Simulation summary

Task: estimate the r2SCAN+rVV10 result for a Pca2_1 Hf0.5Zr0.5O2 (001) slab in vacuum (6 cation layers) (polar axis c, Hf and Zr in alternate planes, with 1 HF taken up on each face per 26 Å² cell, faces named by its polarization as cut) (remark: not checked against measurements; the film left that phase as it relaxed, and what it became depends on the search; sensitive to the arrangement of H; the k-mesh can miss a band edge).
Answer: E_vac − E_CBM at the positive polar face 2.96 eV and P− surface electron affinity 3.33 eV